Calculated properties

Within DFT-PBE, a (100) slab of ε-Ag3Sn (4.9-Å-thick slab) is found to have an avg. NN distance rNN of 2.983 angstrom, a vertical distance between the film's topmost and bottommost nuclei of 2.584 angstrom and a minimum interatomic distance of 2.976 angstrom.
Mg7ZnS8 (P3m1, trigonal) was studied in DFT-PBE, where its computed band gap Eg equals 3.1 eV.
The neutral O vacancy (VO) (site 2 of 9) in rhombohedral Ca3SiO5 (calculated in a cell of 27 atoms) was studied in PBE+rVV10L, where its computed widest DOS gap near the Fermi level EF equals 2.417 eV and its computed E_gap (HOMO-LUMO) equals 2.417 eV.
Within DFT-r2SCAN, a (100) slab of Ga5PAs2Sb2 (Imm2, orthorhombic) (8.3-Å-thick slab) is found to have a computed band gap Eg of 1.2 eV.